K3NpSe4 (P2/c) / r2SCAN+rVV10 / total magnetic moment per atom: 0.00 μB/atom